DFT results

crystal	space group	theory	formation energy [eV per atom]
Fe3SnGe	R3m, No. 160	PBE	-0.03